Simulation summary

At the transition-state theory with Eckart tunneling on PW6B95-D3(BJ)//ωB97X-D3(BJ) level, the gas-phase ligand exchange Ti(CH3)2Cp2 + AlCl3 → Ti(CH3)Cp2Cl + Al(CH3)Cl2 (remark: not checked against measurements; overstated, as the saddle lies below the reactants) shows a log10(k_∞/cm³ molecule⁻¹ s⁻¹) at 100 °C of -9.6, a log10(k_∞/cm³ molecule⁻¹ s⁻¹) at 200 °C of -9.6, a log10(k_∞/cm³ molecule⁻¹ s⁻¹) at 300 °C of -9.8 and a log10(k_∞/cm³ molecule⁻¹ s⁻¹) at 400 °C of -10.4.